DFT results

PtAsP (P213), (210) surface
functional: r2SCAN
remark: may be polar
surface energy γ: 1.70 J/m^2

AsSe2Y3 (#71)
functional: r2SCAN
D_calc: 5.71 g/cc
signed distance to the hull of all other phases (positive above): -1 meV atom⁻¹
E_coh per atom: 5.38 eV/atom
density of states at the Fermi energy: 0.39 per eV per atom